* CuGaMo2O8 (P2/c, monoclinic): DFT (r2SCAN) V/N 10.6 Å3/atom
* InSnAs (P-3m1, trigonal): r²SCAN+rVV10 V/N 30.8 Å3/atom